{"compound": "In₂Cu₂AgNi", "space_group": "#156", "system": "(112̄0) surface plane, 8.8-Å-thick slab", "method": "optPBE-vdW", "remark": "doubtful: it includes the strain energy of another functional's geometry", "surface energy σ [J m⁻²]": 0.82}
{"compound": "ZnAgPt₂Sc₄", "space_group": "#166", "system": "(112̄0) surface plane, 4.7-Å-thick slab", "method": "HSE06", "remark": "doubtful: it includes the strain energy of another functional's geometry", "surface energy σ [J m⁻²]": 1.20}
{"compound": "RhCoTi₄", "space_group": "#123", "method": "SOGGA11", "average volume per atom [Å3/atom]": 15.5}
{"compound": "Al₅Ni₂Ti", "space_group": "#139", "system": "(100) surface plane, 5.9-Å-thick slab", "method": "LDA", "WF [eV]": 4.56}
{"compound": "AgNa₄Cl₅", "space_group": "#12", "system": "Te_Cl defect (site 2 of 3), sublattice concentration 1/15", "method": "DD-PBE0", "remark": "doubtful", "theoretical maximum bandgap in the neighbourhood of the Fermi energy [eV]": 2.763}
{"compound": "ZnCu₂Mg₄", "space_group": "#166", "system": "(0001) surface plane, 7.0-Å-thick slab", "method": "N12", "WF [eV]": 3.15}
{"compound": "ordered AlP₀.₈Sb₀.₂", "space_group": "#8", "system": "(010) surface plane, 5.9-Å-thick slab", "method": "PBEsol", "surface energy σ [J m⁻²]": 0.92}
{"compound": "RuRb₂Cl₅Br", "space_group": "#107", "system": "(100) surface plane, 7.0-Å-thick slab", "method": "HSE06", "electron affinity (EA) [eV]": 5.30}
{"compound": "ScTi2Ru3", "space_group": "P4/mmm", "system": "(101) surface, 11.7 Å film", "method": "PET-MAD-S 1.6 (machine-learned potential)", "surface energy σ [J m⁻²]": 2.81}
{"compound": "rocksalt scandium monosulfide", "system": "Hf_Sc defect, sublattice concentration 1/16", "method": "optPBE-vdW", "density of states within about 0.4 eV of the Fermi energy [states/eV per atom]": 0.587}
{"compound": "VAgSrTe₃", "space_group": "#11", "system": "(100) surface plane, 7.6-Å-thick slab", "method": "PBEsol+SOC", "net magnetic moment μ [Bohr magnetons per atom]": 0.34}
{"compound": "IrTi₂Ge₂", "space_group": "#128", "system": "neutral V_Ir defect, 40-atom host supercell, chemical potentials taken from the elemental phases", "method": "MACE-MPA-0 (machine-learned potential)", "energy of formation [eV]": 1.86}
{"compound": "Ga₃SeS₂", "space_group": "#8", "method": "HISS", "remark": "doubtful", "average electron effective mass [mₑ]": 0.47}
{"compound": "YPd2Ga", "space_group": "Pnma", "system": "(110) surface, 7.6 Å film", "method": "r2SCAN+SOC", "WF [eV]": 3.94}
{"compound": "Rh₂Ta", "space_group": "#65", "method": "rev-vdW-DF2", "theoretical E_gap [eV]": 0.00}
{"compound": "Pu2Pt2In", "space_group": "P4/mbm", "system": "(100) surface, 3.8 Å film", "method": "optB86b-vdW", "remark": "not the ground state", "net magnetic moment μ [Bohr magnetons per atom]": 2.26}
{"compound": "Nb2GaN", "space_group": "P63/mmc", "system": "neutral B interstitial, 32-atom cell, from the pure elements", "method": "PBEsol", "energy of formation [eV]": 0.87}
{"compound": "ordered Ta₀.₅Nb₀.₅N", "space_group": "#189", "system": "(101̄0) surface plane, 14.6-Å-thick slab", "method": "HSE12", "theoretical E_gap [eV]": 0.00}
{"compound": "ordered GeS₀.₂₅Se₀.₇₅", "space_group": "#4", "system": "Sb_Ge defect (site 4 of 4), sublattice concentration 1/16", "method": "r2SCAN+rVV10", "substitutional energy [eV]": 0.83}
{"compound": "BaSrPdGa", "space_group": "R3m", "method": "rev-vdW-DF2", "remark": "doubtful: it includes the strain energy of another functional's geometry", "formation energy from the elements [eV per atom]": -0.52}
{"compound": "Al₂Zn₂FeMn₃", "space_group": "#69", "method": "PBEsol", "density of states within about 0.4 eV of the Fermi energy [states/eV per atom]": 0.612, "degree of spin polarisation around EF [%]": -34.65, "Voigt–Reuss–Hill shear modulus [GPa]": 78.52, "modulus of elasticity (Hill average) [GPa]": 198.8, "ω_max(Γ) of the simulation cell [cm-1]": 346.4, "maximum atom-resolved spin moment [μB]": 2.579}
{"compound": "Y2Te3", "space_group": "Fddd", "system": "(010) surface, 12.1 Å film", "method": "HSE06", "theoretical E_gap [eV]": 1.51}
{"compound": "TaTi", "space_group": "#129", "system": "(100) surface plane, 11.4-Å-thick slab", "method": "HSE06", "theoretical E_gap [eV]": 0.00}
{"compound": "ZnHg₂Cd₂S₅", "space_group": "#8", "method": "PBEsol+D3", "average electron effective mass [mₑ]": 0.07}
{"compound": "AlGa₇AsSb₇", "space_group": "#160", "system": "neutral Al_Sb defect (site 7 of 7), 48-atom host supercell, chemical potentials taken from the elemental phases", "method": "LDA", "remark": "doubtful: it includes the strain energy of another functional's geometry", "energy of formation [eV]": 1.54}
{"compound": "AlPt₅", "space_group": "#189", "system": "(101̄0) surface plane, 8.3-Å-thick slab", "method": "PET-OMat-S (machine-learned potential)", "surface energy σ [J m⁻²]": 1.69}
{"compound": "CeOBiS₂", "space_group": "#129", "system": "(100) surface plane, 6.0-Å-thick slab", "method": "PBEsol", "net magnetic moment μ [Bohr magnetons per atom]": 0.08}
{"compound": "VTiHf₄N₄", "space_group": "#8", "method": "SevenNet-0 (machine-learned potential)", "average volume per atom [Å3/atom]": 13.0}
{"compound": "Fe₁₁Ge₅", "space_group": "#221", "system": "neutral Fe_Ge defect (site 2 of 3), supercell size: 32 atoms", "method": "PBEsol", "density of states within about 0.4 eV of the Fermi energy [states/eV per atom]": 0.962, "degree of spin polarisation around EF [%]": 8.74, "net μ_spin per cell [μB]": 34.86, "maximum atom-resolved spin moment [μB]": 2.662}
{"compound": "InAl3P4", "space_group": "Cm", "system": "(010) surface, 9.8 Å film", "method": "PBEsol", "electron affinity (EA) [eV]": 4.01}
{"compound": "BiAlSr₂O₆", "space_group": "#87", "system": "neutral V_Sr defect, supercell size: 30 atoms", "method": "r2SCAN+D4", "net μ_spin per cell [μB]": 2, "maximum atom-resolved spin moment [μB]": 0.177}
{"compound": "Ga₂In₃PAs₄", "space_group": "#8", "system": "(010) surface plane, 4.2-Å-thick slab", "method": "HSE06", "surface energy σ [J m⁻²]": 0.47}